Calculated properties

r2SCAN+rVV10 gives the band of the bend of OH bonded to Si (mixed with the Si-O stretch of OH bonded to Si; O-C stretch of CH3 bonded to O; 2 modes per cell) at the reacting site after the step O-H* + Si(nPr)(OMe)3 → O-Si(nPr)(OMe)2* + MeOH on a-SiO2 with 4.1 surface OH sites per nm² (1.5 nm² supercell) (remark: one small patch, and a learned potential made the glass; the product may have lower forms) a proportion of the band due to the named motion of 42 %.